{"formula": "monoclinic AlAsSe₄", "sg": "C2/c", "xc": "r²SCAN+rVV10", "electron mass (at 8° from [10−1]) [m_e]": 0.45, "electron mass (at 8° from [101]) [m_e]": 0.91, "electron mass (along b) [m_e]": 1.2}
{"formula": "tetragonal AgLa₅Te₈", "sg": "I4̄", "xc": "r²SCAN+rVV10", "electron mass (in the ab plane) [m_e]": 0.56, "electron mass (along c) [m_e]": 1.2}
{"formula": "AcBeBrF4", "sg": "C2/m", "xc": "r²SCAN", "electron mass (along b) [m_e]": 0.45, "electron mass (at 2° from [101]) [m_e]": 0.50, "electron mass (at 22° from c) [m_e]": 0.53}
{"formula": "orthorhombic Cl₇Ge₂Li₃", "sg": "Cmc2₁", "xc": "r²SCAN", "electron mass (along c) [m_e]": 1.4, "electron mass (along a) [m_e]": 1.4, "electron mass (along b) [m_e]": 1.9}
{"formula": "C11H15ClN4O", "sg": "P-1", "xc": "r²SCAN+rVV10", "electron mass (at 4° from a) [m_e]": 9.0}
{"formula": "lutetium cobalt oxide perovskite", "sg": "Pnma", "xc": "r²SCAN+U", "electron mass (along a) [m_e]": 1.0, "electron mass (along c) [m_e]": 1.0, "electron mass (along b) [m_e]": 17}
{"formula": "monoclinic CaO₅PbSi", "sg": "C2/c", "xc": "r²SCAN", "electron mass (at 14° from c) [m_e]": 0.50, "electron mass (along b) [m_e]": 0.57, "electron mass (at 14° from the normal to the bc plane) [m_e]": 0.63}
{"formula": "orthorhombic AuCdNaTe₂", "sg": "Pccm", "xc": "r²SCAN+rVV10", "electron mass (along b) [m_e]": 0.22, "electron mass (along c) [m_e]": 0.24, "electron mass (along a) [m_e]": 0.87}
{"formula": "monoclinic calcium ethanedioate", "sg": "C2/m", "xc": "r²SCAN", "electron mass (along b) [m_e]": 3.1, "electron mass (at 15° from c) [m_e]": 5.0, "electron mass (at 15° from the normal to the bc plane) [m_e]": 10}
{"formula": "calcite-type gallium orthoborate", "xc": "r²SCAN", "electron mass (in the ab plane) [m_e]": 0.45, "electron mass (along c) [m_e]": 1.5}
{"formula": "tetragonal SnSrTe₂", "sg": "P4/mmm", "xc": "r²SCAN+rVV10", "electron mass (in the ab plane) [m_e]": 0.14, "electron mass (along c) [m_e]": 0.32}
{"formula": "C18H8F16I2N4", "sg": "P-1", "xc": "r²SCAN+rVV10", "electron mass (at 22° from a) [m_e]": 4.0, "electron mass (at 8° from [1−10]) [m_e]": 11}
{"formula": "monoclinic AsIn₃Se₃", "sg": "Cm", "xc": "r²SCAN+rVV10", "electron mass (along b) [m_e]": 0.085, "electron mass (normal to the ab plane) [m_e]": 0.11, "electron mass (along a) [m_e]": 0.15}
{"formula": "rhombohedral Ba₃FeO₄", "sg": "R3̄c", "xc": "r²SCAN+U", "electron mass (in the ab plane) [m_e]": 1.3, "electron mass (along c) [m_e]": 0.81}
{"formula": "monoclinic C₁₆H₁₆Se₂", "sg": "P2₁/c", "xc": "r²SCAN+rVV10", "electron mass (at 2° from the normal to the bc plane) [m_e]": 1.3, "electron mass (along b) [m_e]": 8.3, "electron mass (at 2° from c) [m_e]": 9.5}
{"formula": "monoclinic thallium zinc phosphate", "sg": "P2₁", "xc": "r²SCAN", "electron mass (at 11° from a) [m_e]": 0.66, "electron mass (along b) [m_e]": 0.76, "electron mass (at 11° from the normal to the ab plane) [m_e]": 0.85}
{"formula": "monoclinic Cl₆KLiMo", "sg": "Cc", "xc": "r²SCAN+U+rVV10", "electron mass (at 7° from [101]) [m_e]": 25}
{"formula": "monoclinic C₈H₈Br₂CoN₂S₂", "sg": "C2/c", "xc": "r²SCAN+rVV10", "electron mass (normal to the bc plane) [m_e]": 2.4, "electron mass (along c) [m_e]": 5.8}
{"formula": "tetragonal BiCrO₆W", "sg": "P4₂nm", "xc": "r²SCAN+U", "electron mass (in the ab plane) [m_e]": 3.5, "electron mass (along c) [m_e]": 15}
{"formula": "monoclinic GaI₄LiNa₂", "sg": "P2/m", "xc": "r²SCAN+rVV10", "electron mass (along b) [m_e]": 0.31, "electron mass (along c) [m_e]": 0.40, "electron mass (normal to the bc plane) [m_e]": 1.9}
{"formula": "monoclinic diarsenic trisulfide", "sg": "C2/m", "xc": "r²SCAN+rVV10", "electron mass (along b) [m_e]": 0.18, "electron mass (at 6° from [101]) [m_e]": 1.4, "electron mass (at 15° from [10−1]) [m_e]": 2.8}
{"formula": "triclinic C₂₀H₁₈B₂N₂O₁₂", "sg": "P1̄", "xc": "r²SCAN+rVV10", "electron mass (at 15° from [101]) [m_e]": 3.6, "electron mass (at 10° from [10−1]) [m_e]": 8.3}
{"formula": "triclinic K₄O₃Zn", "sg": "P1̄", "xc": "r²SCAN", "electron mass (at 9° from [01−1]) [m_e]": 0.43, "electron mass (at 19° from [111]) [m_e]": 0.45, "electron mass (at 13° from [1−10]) [m_e]": 0.48}
{"formula": "KCaP3O9", "sg": "P-6c2", "xc": "r²SCAN", "electron mass (in the ab plane) [m_e]": 0.53, "electron mass (along c) [m_e]": 0.59}
{"formula": "monoclinic CuO₈ScW₂", "sg": "C2/c", "xc": "r²SCAN", "electron mass (along b) [m_e]": 1.8, "electron mass (at 24° from [101]) [m_e]": 1.8, "electron mass (at 11° from [10−1]) [m_e]": 3.8}
{"formula": "triclinic O₃VZn", "sg": "P1̄", "xc": "r²SCAN+U", "electron mass (at 7° from [11−1]) [m_e]": 3.9, "electron mass (at 19° from [011]) [m_e]": 16, "electron mass (at 20° from [1−11]) [m_e]": 28}
{"formula": "SrCa3Se4", "sg": "Cmmm", "xc": "r²SCAN+rVV10", "electron mass (along b) [m_e]": 0.40, "electron mass (along a) [m_e]": 0.42, "electron mass (along c) [m_e]": 0.42}
{"formula": "monoclinic CrO₁₂Pu₃Rb₂", "sg": "C2/m", "xc": "r²SCAN", "electron mass (at 8° from the normal to the bc plane) [m_e]": 2.5, "electron mass (along b) [m_e]": 3.4, "electron mass (at 8° from c) [m_e]": 5.8}
{"formula": "orthorhombic FKNiO₄S", "sg": "Pna2₁", "xc": "r²SCAN+U", "electron mass (along a) [m_e]": 0.97}
{"formula": "rhombohedral Li₃Sc₃Se₈Zr", "sg": "R3̄m", "xc": "r²SCAN", "electron mass (in the ab plane) [m_e]": 0.60, "electron mass (along c) [m_e]": 1.1}
{"formula": "monoclinic Br₆CsTiTl₂", "sg": "C2/m", "xc": "r²SCAN+U+rVV10", "electron mass (at 3° from the normal to the bc plane) [m_e]": 10, "electron mass (at 3° from c) [m_e]": 16, "electron mass (along b) [m_e]": 24}
{"formula": "C16H18N4O2", "sg": "P-1", "xc": "r²SCAN+rVV10", "electron mass (at 2° from a) [m_e]": 2.3, "electron mass (at 19° from the normal to the ab plane) [m_e]": 6.7, "electron mass (at 20° from b) [m_e]": 25}